First-principles data

r²SCAN predicts that AgRb₂Br₃Cl in Amm2 has a density of states within about 0.4 eV of the Fermi level of 0.343 states/eV per atom.
SevenNet-0 (machine-learned potential) gives neutral antisite Zn on the La sublattice in Zn₃RuLa₂ in R3̄m (24-atom cell, from the pure elements) (remark: doubtful: it relaxed to a cell whose proportions differ from the given one's by over 8%) a formation energy of -0.11 eV.
HSE predicts that Sn₃Sb₂As in I4/mmm has a density of states within about 0.2 eV of the Fermi level of 0.367 states/eV per atom.
GGA-PBEsol predicts that neutral interstitial Ba in cubic BaF₂ in Fm3̄m (24-atom cell, Ba-rich) has a formation energy of 3.29 eV.
GGA-PBEsol predicts that RbClF in I4/mmm has an electron effective mass of 1.45 m_e.
rev-vdW-DF2 gives neutral antisite La on the Ga sublattice (4-fold site) in Ga₃InNi₄La₂ in P4̄m2 (30-atom cell) a density of states within about 0.4 eV of the Fermi level of 0.743 states/eV per atom.
HSE predicts that the (110) facet of rutile MgF₂ in P4₂/mnm (16.4 Å film) has an electron affinity of 2.21 eV.
optPBE-vdW predicts that Ga₃Mo₃B in Imm2 (remark: doubtful: it includes the strain energy of another functional's geometry) has a formation energy of 0.23 eV/atom.
r²SCAN gives the (112̄0) facet of AlZr₆O in R3̄ (4.2 Å film) a density of states within about 0.2 eV of the Fermi level of 1.128 states/eV per atom.
r²SCAN predicts that the (110) facet of Pt₅YMg₄ in P4/mmm (9.4 Å film) has a calculated band gap of 0.00 eV.
r2SCAN+SOC gives the (010) facet of SnGaAg₂Sr in Imm2 (4.5 Å film) a work function of 3.58 eV.
HISS gives the (100) facet of PdV₅ in C2/m (13.3 Å film) (remark: doubtful: it includes the strain energy of another functional's geometry) a surface energy of 2.89 J/m2.
mBEEF gives CoZrHfAs in P2₁/m a calculated band gap of 0.00 eV.
r²SCAN gives the (010) facet of ZnCd₂SeTe₂ in Cmc2₁ (3.8 Å film) an ionization potential of 5.68 eV.
MACE-MPA-0 (machine-learned potential) gives the (101) facet of Si₄C in I4₁/amd (10.4 Å film) a surface energy of 1.19 J/m2.
r²SCAN gives the (112̄0) facet of AlAuNb in P6̄m2 (8.7 Å film) a mean distance to the nearest neighbour of 2.638 Å, a distance between the film's outermost nuclei of 6.788 Å and a shortest distance between two atoms of 2.445 Å.